Simulation summary

| Compound | Symmetry | Functional | Result | experiment |
|---|---|---|---|---|
| burnt lime (CaO) | - | PBE0 | E_form -3.02 eV atom⁻¹ | formation enthalpy = -634.9 kJ/mol (cubic, 298 K) |
| orthorhombic Ni₄SiP | Pmc2₁ | DFT (r2SCAN) | density 7.40 g/cm³; ΔE vs. competing phases 37 meV atom⁻¹; cohesive energy 4.94 eV atom⁻¹; DOS at EF 0.56 per eV per atom | - |
| SrYAsS | R3m | DFT (r2SCAN) | density 4.47 g/cm³; ΔE vs. competing phases 95 meV atom⁻¹; cohesive energy 4.98 eV atom⁻¹ | - |
| hexagonal GdCu₅ | P6/mmm | DFT (r2SCAN) | density 8.95 g/cm³; ΔE vs. competing phases -20 meV atom⁻¹; cohesive energy 4.08 eV atom⁻¹; DOS at EF 0.57 per eV per atom | - |